ZrTiGe2O8 (I-4), +2.4% biaxial strain in the (001) plane, other dimensions held | optB88-vdW | hole mass (harmonic mean over directions): 1.028 m_e